Crystal	System	Theory	Result
gaseous Hacnac⁺	doublet, cation of: 4-methylamino-3-penten-2-one	ωB97X-D3(BJ)	Hirshfeld charge q(O) -0.18 e; lowest Hirshfeld group spin population ρs(CH3) 0.00; maximum Hirshfeld α − β electron population of any one CH3 group 0.04; Hirshfeld spin population on each C atom that bears no H 0.01; Hirshfeld spin population on the NH group 0.24; Hirshfeld spin population on the CH group 0.56
gaseous CH2OMe⁻	singlet, rearranged, anion of: methoxymethyl radical	ωB97X-D3(BJ)	Hirshfeld charge q(O) -0.60 e
gaseous HOI⁻	doublet, anion of: hypoiodous acid	ωB97X-D3(BJ)	Hirshfeld charge q(O) -0.48 e; Hirshfeld charge q(H) 0.07 e; Hirshfeld charge q(I) -0.60 e; Hirshfeld spin on O 0.53; Hirshfeld spin on H 0.02; Hirshfeld spin on I 0.46
gaseous IO	name: iodine monoxide	ωB97X-D3(BJ)	Hirshfeld charge q(O) -0.23 e; Hirshfeld charge q(I) 0.23 e; Hirshfeld spin on O 0.67; Hirshfeld spin on I 0.33
gaseous cyclohexanone⁺	doublet, cation of: cyclohexanone	ωB97X-D3(BJ)	Hirshfeld charge q(O) 0.06 e; charge from Hirshfeld population analysis on the C atom with no H attached 0.26 e; minimum Hirshfeld group charge q(CH2) 0.08 e; most positive CH2 group charge (Hirshfeld) 0.19 e; Hirshfeld spin on O 0.59; Hirshfeld Nα − Nβ for the C atom bearing no H 0.08
gaseous H2O⁺	doublet, cation of: water	ωB97X-D3(BJ)	Hirshfeld charge q(O) 0.31 e; partial charge per H atom (Hirshfeld) 0.34 e; Hirshfeld spin on O 0.95; Hirshfeld spin population on each H atom 0.03
gaseous PhCHO	name: benzaldehyde	ωB97X-D3(BJ)	Hirshfeld charge q(O) -0.25 e; minimum Hirshfeld group charge q(CH) 0.02 e; most positive CH group charge (Hirshfeld) 0.18 e; charge from Hirshfeld population analysis on the C atom with no H attached -0.03 e